formula; space group; functional; remark; bulk modulus [GPa]
BeZnO2; Pmn21; DFT (PBEsol); -; 168
CrIrCoPb; F-43m; PET-OMat-S (machine-learned potential); -; 148
orthorhombic Pt2Pd2Ni2Si3; Amm2; SevenNet-l3i5 (machine-learned potential); doubtful: it relaxed to a cell whose proportions differ from the given one's by over 8%; 186
TaNbAsP; Imm2; DFT (PBE); -; 182